1. luzonite Ga3AlAs4, Ta interstitial defect, alloy with ordered site occupancies, growth conditions best suited to forming the defect, μ_Ta − μ_Ta(elemental) = -0.51 eV: r2SCAN with HSE06 band edges (remark: a lower state may be missing; not checked against measurements) defect formation energy at the valence band maximum (q = +2) 2.71 eV, defect formation energy at the valence band maximum (q = +1) 3.55 eV, defect formation energy at the valence band maximum (q = 0) 4.77 eV, defect formation energy at the valence band maximum (q = -1) 6.41 eV, E_form (EF at midgap) 4.38 eV
2. monoclinic As2Se3 (space group C2/m), Pb substituting for As, 4i lattice site bonded to 3 Se, mean bond length 2.47 Å, best-case growth environment, elemental-referenced chemical potentials of -1.33 eV (Pb) and -0.31 eV (As): r2SCAN+rVV10 with HSE06 band edges (remark: not checked against measurements) defect formation energy at the valence band maximum (q = -1) 0.65 eV, E_form (EF at midgap) 0.12 eV
3. B-Nb2O5 (space group C2/c), W interstitial defect, at the chemical-potential limit giving the lowest formation energy, Δμ(W) = -0.05 eV (elemental reference): r2SCAN with HSE06 band edges (remark: a lower state may be missing; the guest may have taken a host atom's site; not checked against measurements) defect formation energy at the valence band maximum (q = +4) -11.98 eV
4. cubic gallium aluminum phosphide (GaAl3P4) (space group P-43m), Na interstitial defect, alloy with ordered site occupancies, growth conditions best suited to forming the defect, μ_Na − μ_Na(elemental) = -0.5 eV: r2SCAN with HSE06 band edges + a hydrogenic model with r2SCAN's band mass (remark: a lower state may be missing; not checked against measurements) defect formation energy at the valence band maximum (q = 0) 2.55 eV
5. clausthalite (PbSe), Ar interstitial defect, at the chemical-potential limit giving the lowest formation energy, Δμ(Ar) = 0 eV (elemental reference): r2SCAN+rVV10 with HSE06 band edges (remark: a lower state may be missing; not checked against measurements) defect formation energy at the valence band maximum (q = 0) 3.00 eV, E_form (EF at midgap) 3.00 eV
6. monoclinic scandium aluminum nitride (ScAl7N8) (space group Cm), Ar interstitial defect, alloy with ordered site occupancies, growth conditions best suited to forming the defect, μ_Ar − μ_Ar(elemental) = 0 eV: r2SCAN with HSE06 band edges (remark: a lower state may be missing; not converged with the cell's size; not checked against measurements) defect formation energy at the valence band maximum (q = +1) 7.07 eV, defect formation energy at the valence band maximum (q = 0) 9.00 eV, defect formation energy at the valence band maximum (q = -1) 14.52 eV, defect formation energy at the valence band maximum (q = -2) 20.13 eV, E_form (EF at midgap) 9.00 eV
7. triclinic Ge4SeS3 (space group P-1), Bi substituting for Se, atomically ordered alloy, growth limit most favourable to defect formation, bismuth and selenium chemical potentials of -0.37 and -0.48 eV, respectively, measured from the elements: r2SCAN+rVV10 with HSE06 band edges (remark: not checked against measurements) defect formation energy at the valence band maximum (q = 0) 2.01 eV, defect formation energy at the valence band maximum (q = -1) 2.57 eV, E_form (EF at midgap) 1.76 eV
8. PbZrO3 (space group Pbam), Ag on Zr's site, with the pure elements as reservoirs: HSE (remark: a hybrid suits this metal reservoir poorly; not checked against measurements) defect formation energy at the valence band maximum (q = -3) 15.44 eV